{"compound": "bimolecular gas-phase addition step GeH4 + OsO4 → OsO2(GeH3O)(OH)", "method": "ωB97M-V//ωB97X-D3(BJ)", "Eckart tunneling factor at the highest transition state (100 °C)": 1.7, "Eckart tunneling factor at the highest transition state (200 °C)": 1.4, "Eckart tunneling factor at the highest transition state (300 °C)": 1.2, "Eckart tunneling factor at the highest transition state (400 °C)": 1.2}
{"compound": "gaseous LaCl2(NEt2)", "system": "name: dichloro(diethylamido)lanthanum", "method": "PBE0-D3(BJ)//ωB97X-D3(BJ)", "remark": "not checked against measurements", "vertical ionization energy [eV]": 8.06, "adiabatic ionization energy [eV]": 7.27, "vertical electron affinity [eV]": 0.90, "adiabatic electron affinity [eV]": 0.97, "anion vertical detachment energy [eV]": 1.11}
{"compound": "tetragonal hafnium silicate", "space_group": "#141", "system": "complex formed by Si on the Hf site and a B atom occupying a Si lattice site, Cs geometry, charge q = -2", "method": "HSE06 at r2SCAN's lattice", "mean distance from B to 2 O neighbours (for the defect's B) [Å]": 1.456}
{"compound": "rutile SnO2", "space_group": "P42/mnm", "system": "Hg on Sn's site, net spin 2 μB at charge 0 and 1 μB at charge -1", "method": "DD-r2SCAN", "remark": "such values missed their lab check", "relaxation energy (charge 0, from the geometry of charge -1) [eV]": 0.78, "Huang Rhys factor (charge 0, from the geometry of charge -1)": 15, "effective phonon energy (charge 0, along the 0/-1 configuration coordinate) [meV]": 42, "relaxation energy (charge -1, from the geometry of charge 0) [eV]": 0.83, "Huang Rhys factor (charge -1, from the geometry of charge 0)": 17, "effective phonon energy (charge -1, along the 0/-1 configuration coordinate) [meV]": 42}
{"compound": "gas-phase conversion of ZrCl3F to ZrCl2F2 via protonolysis by HF with release of HCl", "method": "r2SCAN-D4//ωB97X-D3(BJ)", "remark": "the same calculation in ωB97M-V missed its lab check on activation energies", "activation enthalpy at 298 K (from separated reactants, singlet path) [kJ/mol]": -19.3}
{"compound": "alpha-quartz silica", "space_group": "#154", "system": "complex formed by a vacancy on the O sublattice and a F atom occupying an O lattice site, net magnetization 1 μB (q = +2), 0 μB (q = +1), metastable geometry for q = +1", "method": "DD-r2SCAN", "remark": "one charge is never the lowest (negative U); the pair isn't bound at some charges", "transition level above valence band (+2/+1) [eV]": 4.29, "transition level below conduction band (+2/+1) [eV]": 6.29}
{"compound": "bare tetragonal SrTiO3(001), SrO-ended", "system": "ordered monolayer of the phosphonic acid C18H39O3P (R-PO(OH)2 → RPO3H* + H*, R = octadecyl, H* on a surface anion), packing density 2.2 molecules/nm², 2 per supercell", "method": "rev-vdW-DF2", "remark": "protons moved, so the layer isn't quite the equation's product; includes a rearrangement of the surface", "number of gauche bonds in the tails [per cell]": 0, "mean number of bonds to the surface [per molecule]": 5, "mean bond length from the molecule's O to the surface's Sr [Å]": 2.61}
{"compound": "W(110), with half a layer of O in threefold hollows (2×1), after adsorbing 14.2 F per nm²", "system": "reaction F(g) → F(surface), 1.13 nm² cell", "method": "RPBE//r2SCAN+rVV10", "remark": "r2SCAN+rVV10 missed its lab check; a rebuilt layer, which a real surface needn't reach", "mean reaction energy (from zero up to this coverage) [eV]": -4.13}
{"compound": "NiAl", "space_group": "Pm-3m", "system": "Ca migration by the vacancy mechanism, starting from Ca on Ni's site and a vacancy of Ni, whose lowest pair has Ca moved to Al's site", "method": "RPBE on r2SCAN geometries", "remark": "not checked against measurements; may not be converged with the cell's size; the host rearranges differently round the pair and the lone vacancy", "solute-vacancy binding energy (positive if they attract) [eV]": 0.21}
{"compound": "wurtzite beryllium oxide", "space_group": "#186", "system": "Sc atom occupying a Be lattice site", "method": "r2SCAN with HSE06 band edges", "remark": "less sure for a partly filled d or f shell; an unsure finite-size correction; a charge may not be stable; the host's gap may be too narrow; this method missed its lab check", "transition level above valence band (-2/-3) [eV]": 9.03, "transition level below conduction band (-2/-3) [eV]": 0.54}
{"compound": "β-gallium oxide", "space_group": "#12", "system": "complex formed by a vacancy on the O sublattice and a Li atom occupying a Ga lattice site, charge +2, spin 1, on the Ga site with 4 O at a mean 1.84 Å and the O site with 3 Ga at a mean 1.91 Å, about Cs symmetry, nucleus: Ga with 4 O at 1.83 to 1.89 Å, 1.89 Å from the atom with the most spin, mean of 2 alike", "method": "PBEsol on HSE06 geometries", "quadrupole coupling eQVzz/h of ⁶⁹Ga [MHz]": 19.3, "net spin on the atom (in its Voronoi cell) [electrons]": -0.004}
{"compound": "In-Zn-O in the amorphous phase (In:Zn at. ratio 5:1)", "system": "Zn atom (bonded to 5 O at 2.00 to 2.32 Å), no defects, quench #7", "method": "HSE06 on r2SCAN geometries", "remark": "such values missed their lab check; a learned potential made the glass", "quadrupole coupling C_Q of ⁶⁷Zn [MHz]": 24.8}
{"compound": "Ga at the Cu(111)/β-Si3N4(0001) coincidence interface", "system": "A = 0.50 nm² per solute, coincidence lattice of 9:1 surface meshes, azimuthal rotation 0°, Si3N4 strained by -0.3% and -0.3%", "method": "DFT-r2SCAN", "remark": "not checked against measurements; an idealized interface, with no sites tried inside the Si3N4; the fracture surfaces are metastable; may not be fully relaxed; the conductor would break within itself first; holds only for this coverage, as the guest rebuilds the face; includes a transfer of charge that parted faces wouldn't have", "free-surface segregation energy from a substitutional site in bulk Cu (negative if bound) (solute on the Si3N4 fracture surface) [eV]": -1.08}
{"compound": "aqueous cleavage of the Si-H bond of SiH(NH2)2-H (a cluster model of hydrogen-rich nitride or polysilazane) by HF", "system": "3 additional explicit H₂O, etchant at 1 mol L⁻¹, associative reaction path", "method": "PBE0-D3(BJ)/SMD//B3LYP-D4", "remark": "this method missed its lab check; probably overstates the barrier, as another protonated group would leave first", "Gibbs energy barrier at 25 °C (largest rise from the reactants or any minimum reached first) [kJ/mol]": 80.6, "log10 of the Eyring rate per bond in s⁻¹ (25 °C, 1 mol/L of etchant)": -1.3}
{"compound": "conversion of adsorbed HCOOH to adsorbed HCOO plus adsorbed hydrogen on Rh(111) covered beforehand by 1.3 hfac per nm²", "system": "1.57 nm² cell, hfac: hexafluoroacetylacetonate", "method": "harmonic transition-state theory on r2SCAN+rVV10//rev-vdW-DF2", "remark": "the same calculation in rev-vdW-DF2 missed its lab check on clean surfaces' barriers; any barrier to entering the layer is left out; the slab's lower magnetic state isn't used", "log10 of the reaction probability per collision from the gas (300 °C, if the layer doesn't block it)": 0.0}
{"compound": "wurtzite AlN", "space_group": "P63mc", "system": "Hf on Al's site next to a vacancy of N, charge -1, spin 1/2, about C1 symmetry, nucleus: Al with 3 N at 1.93 to 1.95 Å, 2.83 Å from the atom with the most spin", "method": "DFT-HSE06", "remark": "the isotropic part lacks core polarization", "principal ²⁷Al hyperfine value (smallest in size) [MHz]": 225, "principal ²⁷Al hyperfine value (middle in size) [MHz]": 229, "principal ²⁷Al hyperfine value (largest in size) [MHz]": 276}